Calculated properties

## O-site H (H_O) in a low-density amorphous InGaZnO4 model (5.53 g/cm³)
HSE06 (relaxed in HSE06) results
remark: a learned potential made the glass; not checked against measurements; leaves out levels buried in the valence band; some of its traps are shallow in r2SCAN, and may ionise in a larger cell
standard deviation over sites of the occupied Kohn-Sham defect level, charge -1: 0.37 eV

## an O vacancy in amorphous Ga-Zn oxide (Ga:Zn = 5:1)
HSE06 (relaxed in HSE06) results
remark: a learned potential made the glass; probably too shallow; leaves out levels buried in the valence band
standard deviation over sites of the occupied Kohn-Sham defect level, charge 0: 0.32 eV

## O vacancy in amorphous In–Ga–Zn–O with a cation ratio In:Ga:Zn of 1:4:1
r2SCAN results
remark: a learned potential made the glass; probably too shallow; leaves out levels buried in the valence band; some of its traps are shallow in r2SCAN, and may ionise in a larger cell
standard deviation over sites of the occupied Kohn-Sham defect level, charge 0: 0.34 eV